The reaction Si-H + H2O → Si-OH + H2 of one molecule with one Si-H bond in amorphous SiC:H with a hydrogen content of 42 at.% (simulation cell Si<sub>40</sub>C<sub>44</sub>H<sub>60</sub>) (search over bonds of this kind, lowest result) was studied in PBE0-D3(BJ) on r²SCAN+rVV10 geometries (remark: the same calculation in r2SCAN+rVV10 missed its lab check on reaction energies; the glass is a bond-switching model), where its reaction energy (from the free gas and the empty glass, with the by-product removed to the gas, negative if favourable) equals -0.90 eV.

An ordered monolayer of the thiol C6HF5S (R-SH → RS* + ½ H2, R = pentafluorophenyl) on bare Cu(111) substrate (areal density 3.04 nm⁻², 1-molecule supercell) was studied in rev-vdW-DF2 (remark: this kind of calculation missed its lab check; without the metal adatoms that real thiolates bind; such changes were mostly too negative), where its change in work function on coating equals 0.24 eV.

Within LAK on r²SCAN geometries, an O atom (neighbours Ga at 1.79 Å (which has 4 O), Zn at 1.91 Å (4 O), Zn at 1.92 Å (4 O); 2.41 Å from the defect) at interstitial H (charge 0; as H on metal; nearest metals Zn at 1.8 Å, Zn at 2.0 Å, In at 2.3 Å, Ga at 2.7 Å and Ga at 3.1 Å) in non-crystalline InGaZnO<sub>4</sub> formed by cooling at 270 kelvin per picosecond (remark: a learned potential made the glass; this form is never the stable one in HSE06) is found to have a net s spin on the atom (in its PAW sphere) of 0.004 electrons and a net p spin on the atom (in its PAW sphere) of 0.081 electrons.

Within r²SCAN with half a core hole, an O atom (neighbours Ga at 1.85 Å (which has 5 O), In at 2.08 Å (6 O), In at 2.13 Å (6 O)) in In-Ga-Zn oxide (amorphous, 2:1:1 metal atomic ratio) (no defects, quench #2, broadening = 1 eV, energy calibrated to expt. ZnO peak) (remark: not checked against measurements; a learned potential made the glass) is found to have a peak cross-section of the O K-edge absorption (1st of 4 peaks) of 1.10 Mb, a peak cross-section of the O K-edge absorption (2nd of 4 peaks) of 0.66 Mb, a peak cross-section of the O K-edge absorption (3rd of 4 peaks) of 0.85 Mb and a peak cross-section of the O K-edge absorption (4th of 4 peaks) of 0.96 Mb.

decomposition of adsorbed CCCCC to adsorbed CCCC and adsorbed atomic carbon on Al/Ni-terminated NiAl(110) was studied in r²SCAN+rVV10//rev-vdW-DF2 (remark: the same calculation in rev-vdW-DF2 missed its lab check), where its activation barrier from the adsorbed reactant equals 1.54 eV.

the gas-phase dissociative electron attachment e⁻ + BCl2I → BCl2⁻ + I was studied in ωB97M-V//ωB97X-D3(BJ) (remark: not checked against measurements), where its thermochemical threshold energy at 0 K equals 1.98 eV.

Within r²SCAN+rVV10//rev-vdW-DF2, dissociation of adsorbed CH<sub>3</sub>Cl into CH<sub>3</sub>* and Cl* on Al-terminated θ-CuAl<sub>2</sub>(001) (remark: the same calculation in rev-vdW-DF2 missed its lab check) is found to have an activation barrier from the adsorbed reactant of 0.40 eV and an energy of the transition state relative to the gas-phase reactant of 0.06 eV.

A surface Hf atom (bonded to 3 O and 4 F; 2.2 Å below the surface's top heavy atom; one of 3 alike) of fluorinated monoclinic HfO<sub>2</sub>(-111) surface (18.3 F/nm²) was studied in r²SCAN ΔSCF on r²SCAN+rVV10 geometries (remark: its lab check passed, but had no case like this; the surface is metastable, as it has a lower form; less sure for a transition metal in a compound), where its core-level Hf 4f7/2 binding-energy shift (relative to the substrate's own line) equals 0.93 eV, its initial-state part of the Hf 4f7/2 shift (relative to the substrate's own line) equals 0.59 eV and its final-state (screening) part of the Hf 4f7/2 shift (relative to the substrate's own line) equals 0.34 eV.

Within RPBE//rev-vdW-DF2, Mo(NH3)F3 adsorbed on Mo/N-terminated β-Mo2N(001) (remark: the same calculation in rev-vdW-DF2 missed its lab check) is found to have a formation energy (against Mo(s), HF(g), NH3(g) and H2(g)) of -3.05 eV.

Within r²SCAN with HSE06 band edges, an As-on-Mg substitution in Al<sub>2</sub>MgO<sub>4</sub> spinel in Fd-3m (remark: an unsure finite-size correction; the host's gap may be too narrow) is found to have a transition level above valence band (+3/+1) of 2.80 eV and a transition level below conduction band (+3/+1) of 4.38 eV.

single Au atom on free-standing graphene with a six-atom vacancy (one ring removed) whose 6 edge atoms are each terminated by one F was studied in HSE06+rVV10 on r²SCAN+rVV10 geometries (remark: the same calculation in r2SCAN+rVV10 missed its lab check), where its energy relative to the free atom (at the transition state for passing through) equals 1.70 eV and its energy relative to an adatom on the pristine sheet (at the transition state for passing through) equals 2.00 eV.

the aqueous oxidation of the Ge-Ge bond of Ge(GeH3)(SiH3)(OH)-GeH3 (a cluster model of SiGe) by HO2⁻ (3 additional explicit water molecules, 1 M etchant, single-step oxidation) was studied in r²SCAN-D4/SMD//B3LYP-D4 (remark: this method missed its lab check), where its Gibbs energy of the reactant complex relative to the separated reactants (25 °C) equals 7.8 kJ/mol, its Gibbs energy of the transition state relative to the separated reactants (2 Ge-O bonds form, Ge-Ge breaks, O-O breaks and H transfer, 25 °C) equals 38.6 kJ/mol and its Gibbs energy of the product complex relative to the separated reactants (25 °C) equals -346.6 kJ/mol.

H at an interstitial site complexed with a N-on-O substitution in monoclinic ZrO<sub>2</sub> in P2<sub>1</sub>/c (charge -1, spin 1/2, on the O site with 3 Zr at a mean 2.09 Å, about C1 symmetry, nucleus: N with 1 H at 1.03 Å and 3 Zr at 2.11 to 2.20 Å, part of the defect, 2.17 Å from the atom with the most spin) was studied in r²SCAN on HSE06 geometries (remark: this charge is never the stable one), where its quadrupole coupling eQVzz/h of ¹⁴N equals 2.78 MHz and its net spin on the atom (in its Voronoi cell) equals 0.004 electrons.

S on O's site in alpha-quartz SiO2 in P3221 (in its lowest form at each charge) was studied in HSE06 hybrid DFT (remark: not checked against measurements), where its lowest principal value of the elastic dipole (positive if it expands the crystal) (charge 0) equals 0.0 eV, its middle principal value of the elastic dipole (positive if it expands the crystal) (charge 0) equals 2.9 eV and its highest principal value of the elastic dipole (positive if it expands the crystal) (charge 0) equals 9.1 eV.

(cyclopentadienyl)tris(dimethylamido)hafnium adsorbed on a full inhibitor layer of 1,2,4-triazole (bound by triazole → C2H3N3*; 3.8 per nm²), less one molecule per cell, on clean ruthenium (0001) surface (1.57 nm² of surface per supercell) was studied in transition-state theory on optB88-vdW//r²SCAN+rVV10 (remark: not checked against measurements; with estimated vibrations), where its Arrhenius activation energy of molecular desorption (250 °C) equals 1.19 eV, its log10 of the rate constant of molecular desorption in s⁻¹ (150 °C) equals 5.0, its log10 of the rate constant of molecular desorption in s⁻¹ (250 °C) equals 7.7 and its log10 of the rate constant of molecular desorption in s⁻¹ (350 °C) equals 9.5.

Within LDA on r²SCAN+rVV10 geometries, Al substituting for Hf paired with an O vacancy at the 180° domain wall on (100) in polar orthorhombic (Pca2₁) Hf<sub>0.5</sub>Zr<sub>0.5</sub>O<sub>2</sub> (with the tetragonal pattern reversed and the polar layers in register, cations ordered in planes that alternate along c, charge +1, defect at (0, 0, 0) and (0.25, -0.25, -0.25) of the non-polar parent's cell, 3-fold O site, one defect per 51 Å² of wall, wall moving with oxygen crossing the cation plane) (remark: not checked against measurements) is found to have a barrier for the same area of wall without the defect of 0.138 eV.

Within ωB97X-D3(BJ), gaseous InF3(PMe3)⁺ (doublet, in loosely held pieces, cation of: trifluoro(trimethylphosphine)indium) is found to have a Hirshfeld charge on the In atom of 1.02 e, a least positive Hirshfeld charge on one F atom of -0.31 e, a most positive Hirshfeld charge on one F atom of -0.28 e, a Hirshfeld spin population on the In atom of 0.01, a lowest Hirshfeld spin population on one F atom of 0.00 and a highest Hirshfeld spin population on one F atom of 0.03.

Within r²SCAN ΔSCF, an In atom (with a share of the trapped electrons; neighbours O at 2.20, 2.30 and 2.45 Å; nearest metal Ga at 3.03 Å; 2.65 Å from the defect) at interstitial H (charge -1; as a hydroxyl; nearest metals Zn at 2.4 Å, In at 2.7 Å, In at 2.8 Å, Ga at 2.8 Å and Ga at 3.0 Å) in amorphous In-Ga-Zn oxide (In:Ga:Zn = 1:3:2) (remark: not checked against measurements; a learned potential made the glass; it may ionize in a larger cell; metals trap two of the electrons, and in HSE06 such forms are almost never as stable as charge +1; without the cell's charged background, about 0.2 eV higher per unit of positive charge) is found to have a core-level In 3d binding-energy shift (relative to its element's mean in the defect-free film) of -0.66 eV.

Within ωB97M-V/C-PCM//B3LYP-D4, the aqueous cleavage of the Si-O bond of Si(OH)3-OH by NH2OH (by its O) (with 3 extra explicit water molecules and 1 M etchant, via an associative route other than the lowest route identified) (remark: this method missed its lab check; a structure keeps a stray imaginary mode) is found to have a Gibbs energy barrier at 25 °C (largest rise from the reactants or any minimum reached first) of 76.9 kJ/mol.

a silicon vacancy close to the Si(111)/SiO<sub>2</sub> interface (0.9 Å into the Si from interface 1, at a site bonded to 1 O + 3 Si, Fermi level at the VBM of Si, against Si) was studied in HISS (remark: one site in one model; probably a metastable form; not checked against measurements), where its formation energy (charge 0) equals 3.88 eV.

Within LAK + Landauer transport, Ag-decorated Σ5 (310)[001] symmetric tilt GB in face-centred cubic Rh (substitutional at Rh site, 1.09 solute atoms/nm²) (remark: the same calculation in r2SCAN missed its lab check on pure metals' clean boundaries; may not be converged) is found to have a specific resistance added to the clean boundary's of -0.001 fΩ m², a specific resistance of 0.501 fΩ m², a mean electron reflection probability of 54.4 % and a Landauer conductance per area of 1.085 ×10¹⁵ S/m².

a 3-atom Ag cluster on bare Ti-terminated TiN(111) (lowest-energy geometry found, no chemical reaction with the support) was studied in GGA-PBEsol (remark: the same calculation in r2SCAN+rVV10 missed its lab check; the slab's magnetism may be an artefact), where its binding energy per atom against isolated adatoms (positive if bound) equals 0.12 eV, its energy per atom relative to the bulk metal equals -0.30 eV and its binding energy per atom against free atoms (positive if bound) equals 3.39 eV.

A C atom (bonded to 3 C) of intact adsorbed Pt(MeCp)Me3 on bare Si(100), with buckled dimers (p(2×2)) (coverage 0.85 per nm²) was studied in r²SCAN on r²SCAN+rVV10 geometries (remark: partly dissociated, with a bond stretched by over 18%; at best metastable, as a reacted form is lower), where its Bader charge of C (ground state) equals -0.09 e.

Within scalar-relativistic LDA, a free pair of neutral aluminum and vanadium atoms (lowest state identified, spin-unrestricted SCF) (remark: unlike r2SCAN's) is found to have a net number of unpaired spins (0.8 Å apart) of 2.

Within r²SCAN+rVV10, the reaction Si-N + H2S → Si-SH + H-N of one molecule with one Si-N bond in amorphous Si<sub>36</sub>N<sub>22</sub>C<sub>28</sub>H<sub>54</sub> (SiCN:H, [H] = 39 at.%) (at one 1.75 Å bond picked as typical, with the attacked Si bonded to 1 N and 3 C, and the leaving N to 3 Si at angles of 119° and 143° to the bond, in the product) (remark: the glass is a bond-switching model) is found to have a Bader charge of the attacked Si of 2.64 e, a Bader charge of the leaving N of -2.00 e, a Bader charge of the molecule's S of -0.63 e and a Bader charge of the transferred H of 0.44 e.

An O atom (neighbours In at 2.03 Å (which has 6 O), In at 2.07 Å (6 O), In at 2.14 Å (6 O)) in amorphous ternary oxide containing indium and gallium in a mole ratio of 1 to 1 (no defects, quench #3, broadening = 1 eV, energy calibrated to expt. ZnO peak) was studied in LAK with a full core hole on r²SCAN geometries (remark: not checked against measurements; a learned potential made the glass), where its peak cross-section of the O K-edge absorption (1st of 2 peaks) equals 1.05 Mb and its peak cross-section of the O K-edge absorption (2nd of 2 peaks) equals 0.73 Mb.

Within TASK on r²SCAN geometries, InP (F-43m) with C on 6.25% of the In sites (1.2×10²¹ cm⁻³) (periodic array of neutral dopants, at the undoped r2SCAN+rVV10 lattice, site symmetry 3m, no spin-orbit coupling) (remark: not checked against measurements; another form is close in energy, and other methods may prefer it; the valence band edge is ill-defined) is found to have a shift on doping of the lowest level into which the valence band edge splits (minority spin) of -0.044 eV, a spectral weight of the lowest level into which the valence band edge splits (minority spin) of 56 %, a shift on doping of the second-lowest level into which the valence band edge splits (minority spin) of 0.212 eV and a spectral weight of the second-lowest level into which the valence band edge splits (minority spin) of 17 %.

Within r²SCAN+rVV10 on rescaled rev-vdW-DF2 geometries, substitutional Rh on one Si site 4.4 Å below the Si-terminated C54-TiSi<sub>2</sub>(111) surface (c > b > a cell setting) (remark: the same calculation in rev-vdW-DF2 missed its lab check on pure metals; the clean surface is partly reconstructed) is found to have a substitution energy (Rh taken from solid Rh, Si returned to solid Si) of 0.48 eV.

A Ni-on-Li substitution in ferroelectric NbLiO<sub>3</sub> was studied in HSE06 hybrid DFT (remark: may be too deep; less sure for a partly filled d or f shell; a charge may not be stable; the host's gap is unsure; a less sure level; this method missed its lab check), where its transition level above valence band (0/-1) equals 4.71 eV and its transition level below conduction band (0/-1) equals 0.52 eV.

a C dangling bond with three Si neighbors and an added F atom near the 4H-SiC(0001)/Al<sub>2</sub>O<sub>3</sub> interface (at a depth of 1.1 Å in 4H-SiC, measured from interface 2 between its C face (000-1) and Al<sub>2</sub>O<sub>3</sub>) was studied in r2SCAN meta-GGA (remark: one site in one model; shallow levels aren't counted; a lower structure may be missing; the passivant also bonds to other atoms), where its stable charge across the gap of 4H-SiC equals 0.00 e.

An O atom (bonded to 3 Ga at 1.85 to 1.87 Å) in non-crystalline Ga<sub>2</sub>O<sub>3</sub> (pristine, quenched model 4) was studied in LAK on r²SCAN geometries (remark: such values missed their lab check; a learned potential made the glass), where its quadrupole coupling C_Q of ¹⁷O equals 5.75 MHz.

the gas-phase dissociative electron attachment e⁻ + Al(MeCp)Me2 → AlMe2 + MeCp⁻ was studied in r²SCAN-D4//ωB97X-D3(BJ) (remark: not checked against measurements), where its thermochemical threshold energy at 0 K equals 1.65 eV.